DFT results

formula & case & functional & remark & result \\
\hline
Cl-passivated Ge(001)-(2×1) & neutral Te atom on Ge's site, 1.28 nm² cell & rev-vdW-DF2//r2SCAN+rVV10 & r2SCAN+rVV10 missed its lab check & segregation energy to the first (top) atomic layer from the 9th (negative = energetically favored) -1.37 eV; segregation energy from the ninth to the second atomic layer, negative if favourable -1.14 eV; energy of the atom in the third layer between the dimer rows relative to the ninth layer -0.23 eV; energy change on moving the atom from the ninth to the fourth layer, between dimer rows -0.27 eV; ΔE_seg (L9 → L4, sub-dimer-row site), <0 favourable -0.04 eV; ΔE_seg (L9 → L6), <0 favourable -0.07 eV \\
Br-covered Si(001)-2×1 & neutral Pb atom on Si's site, 2.36 nm² cell & RPBE//r2SCAN+rVV10 & r2SCAN+rVV10 missed its lab check & segregation energy to the first (top) atomic layer from the 9th (negative = energetically favored) -0.38 eV; segregation energy from the ninth to the second atomic layer, negative if favourable -0.18 eV; energy of the atom in the third layer between the dimer rows relative to the ninth layer -0.24 eV; segregation energy from layer 9 to layer 3 (beneath a dimer row), negative if favorable 0.04 eV; energy change on moving the atom from the ninth to the fourth layer, between dimer rows -0.23 eV; ΔE_seg (L9 → L4, sub-dimer-row site), <0 favourable 0.15 eV \\
clean Si(001)-2x1 with its in-plane lattice constant changed by −1.5% & neutral S atom on Si's site, 2.29 nm² cell & rev-vdW-DF2//r2SCAN+rVV10 & r2SCAN+rVV10 missed its lab check; its electronic state is in doubt; may include the trapping of the dopant's carrier & segregation energy to the first (top) atomic layer from the 9th (negative = energetically favored) -2.91 eV; segregation energy from the ninth to the second atomic layer, negative if favourable -1.06 eV; energy of the atom in the third layer between the dimer rows relative to the ninth layer -0.13 eV; segregation energy from layer 9 to layer 3 (beneath a dimer row), negative if favorable -0.99 eV; energy change on moving the atom from the ninth to the fourth layer, between dimer rows -0.22 eV; ΔE_seg (L9 → L6), <0 favourable -0.06 eV \\